{"formula": "reaction ScCp3* → Sc(cyclo[CCHCHCHCH])Cp2* + H* on Al/Sc-terminated Al3Sc(111) precovered with 6.9 CH3 per nm²", "case": "simulation cell of 2.03 nm² in the surface plane", "xc": "r2SCAN+rVV10//rev-vdW-DF2", "remark": "the same calculation in rev-vdW-DF2 missed its lab check on clean surfaces' barriers; the surface itself rearranges; the layer rearranges into a higher form than its reference, and a lower one may exist; it binds differently on the clean surface", "coverage-induced shift of the transition-state energy from its clean-surface value, both relative to the gas phase [eV]": 1.05}
{"formula": "monoclinic hafnium(IV) oxide", "case": "carbon at the oxygen position neighboring tin at the hafnium position, O site surrounded by 4 Hf atoms averaging 2.20 Å away, m_tot(q = 0) = 2 μB, m_tot(q = -1) = 1 μB, q = 0 not in its ground-state configuration", "xc": "DFT-HSE06", "remark": "one charge is never the lowest (negative U)", "acceptor level (-1/0) above E_v [eV]": 2.62, "acceptor level (-1/0) below E_c [eV]": 3.10}